Simulation summary

compound & space group & theory & result \\
\hline
Li2MgZnAs2 & P-4m2 & PBEsol & calculated minimum vertical band gap 0.998 eV \\
Rb$_{4}$I$_{3}$BrF$_{4}$ & Amm2 & evGW0@PBEsol & calculated bandgap 4.45 eV \\